Simulation summary

HSE06 on r2SCAN geometries predicts that a Ga atom (bonded to 4 O; 2.60 Å from the defect) at an O vacancy (charge +2; the missing O was bonded to 2 In and 1 Ga; nearest metals In at 2.5 Å, In at 2.6 Å, Ga at 2.6 Å, Ga at 3.2 Å and Zn at 3.2 Å) in a-InGaZnO₄ obtained at a quenching rate of 3 K ps⁻¹ (remark: such values missed their lab check; a learned potential made the glass) has a ⁷¹Ga QCC (C_Q) of -30.1 MHz.